First-principles data

Task: estimate the r²SCAN+rVV10 result for a gain peak (mostly the symmetric C-H stretch of CH3 bonded to N) in the infrared difference spectrum (after less before, reacting groups only, field normal to the surface, 20 cm-1 line width) of the step O-H* + (O)2Hf(NEtMe)2* → (O)3Hf(NEtMe)* + HNEtMe (earlier: Hf(NEtMe)4 binds at O-H and loses NEtMe as HNEtMe, then the grafted group loses NEtMe as HNEtMe to another O-H) on amorphous SiO2 slab bearing 4.1 OH per square nanometer of surface (1.5 nm² cell) (remark: such values missed their lab check in r2SCAN+rVV10; one small patch, and a learned potential made the glass; the product may have lower forms).
Answer: harmonic wavenumber 2974 cm-1